Simulation summary

LiNO3 [R-3c] | DD-RSH-CAM | calculated band gap 8.88 eV
Al3BaGa4 [#123] | r2SCAN meta-GGA | room-temperature resistivity 16.3 μΩ·cm
Cl3Cs2FH2 [#42] | optB88-vdW (remark: without LO-TO splitting) | highest-frequency Γ mode without LO–TO splitting 2282 1/cm
Ca3F2Sn [#63] | GGA-PBEsol | elastic-constant Debye temperature TD 329.6 K
HfO4Pb [#109] | r2SCAN meta-GGA | maximum zone-centre vibrational frequency of the computational cell 746.1 1/cm
Ga4InRhY [#123] | AM05+SOC (remark: doubtful: it includes the strain energy of another functional's geometry) | formation energy per atom -0.59 eV/atom
FeNbV [#74], +2.4% biaxial (010) strain at constant perpendicular cell length | MS0 | DOS near EF (about ±0.2 eV) 0.927 states/eV per atom | spin polarisation near the Fermi level 5.30 % | maximum atom-resolved spin moment 1.184 μ_B
HfIr2Mg [#71] | optPBE-vdW | atomic volume 16.4 Å^3/atom
Li2Se3Si [#44] | LAK | hole effective mass (harmonic mean over directions) 0.949 m_0
Ag2ZnGeS4 [Pc] | HSE06 hybrid DFT | calculated min. direct gap 2.287 eV | hole effective mass (harmonic mean over directions) 0.547 m_0; vs experimental value: Ag2ZnGeS4 (tetragonal, I-42m): band gap 2.5 eV
BaFeO3 [#221], -0.75% (001) biaxial strain | GGA-PBEsol | lowest ω_opt(Γ) (< 0 if imaginary) 168.8 1/cm
KMgNaS4Si [#23] | r2SCAN+D3(BJ)-ATM | formation energy per atom -1.39 eV/atom
BrCl3Fr6H2 [#8] | HSE06 hybrid DFT | atomic volume 43.9 Å^3/atom
AlCdGaSe3Te [#1] | r2SCAN meta-GGA | lowest ω_opt(Γ) (< 0 if imaginary) 58.51 1/cm | orientationally averaged electronic relative permittivity εr,∞ 6.420 | n∞ (orientational average) 2.534
CF2N2Sr2 [#164] | GGA-PBEsol | ε(0) 7.2
Au2MgZnAs2 [P-4m2] | GAM (remark: doubtful: it relaxed to a cell whose proportions differ from the given one's by over 8%) | atomic volume 21.9 Å^3/atom
AgNa2O2Rb [#58], with the lattice vectors of RbNa2AuO2 | HSE06 hybrid DFT (remark: without LO-TO splitting) | highest-frequency Γ mode without LO–TO splitting 564 1/cm
L12 Pt3In [Pm-3m], +0.8% biaxial strain in the (111) plane | HISS | lowest ω_opt(Γ) (< 0 if imaginary) 106.8 1/cm
NbSe [#187] | GGA-PBEsol | lowest ω_opt(Γ) (< 0 if imaginary) 263.1 1/cm
AuRhIn2 [P4/mmm] | SevenNet-0 (machine-learned potential) (remark: without LO-TO splitting) | highest-frequency Γ mode without LO–TO splitting 157 1/cm
CuSiSr [#187] | WC | calculated band gap 0.00 eV
delafossite PdCoO2 [R-3m], at 10 GPa | GGA-PBEsol | atomic volume 9.7 Å^3/atom
BaInN [#129] | r2SCAN meta-GGA | DOS near EF (about ±0.4 eV) 0.212 states/eV per atom | maximum zone-centre vibrational frequency of the computational cell 574.0 1/cm
SnPbGe2Si2 [P-1] | HSE06 hybrid DFT | atomic volume 26.1 Å^3/atom
MoNi [Pmma] | GGA-PBEsol | formation energy per atom -0.04 eV/atom
AsIrTe [#31] | rSCAN | atomic volume 20.7 Å^3/atom
AgGa2Zr [#123], -1.5% (001) biaxial strain | HSE06 hybrid DFT | atomic volume 17.3 Å^3/atom
Sc2TiGaC [P4/mmm] | DFT-LDA | atomic volume 15.7 Å^3/atom
CMoNTa [#31], with the lattice vectors of TaNbCN | r2SCAN meta-GGA | room-temperature resistivity 59.0 μΩ·cm
Ge2Mo3SiTi3 [#189], +1% [0001] uniaxial strain | DFT-LDA | calculated band gap 0.00 eV
Al2GeMgN4 [#121], +3% biaxial (100) strain at constant perpendicular cell length | SevenNet-0 (machine-learned potential) | energy difference ΔE with respect to the unstrained lattice 22.65 meV/atom | direction-averaged in-plane stress σip (positive for tension) 10.14 GPa
Cu2Se2Sr [#139] | GGA-PBEsol | atomic volume 19.4 Å^3/atom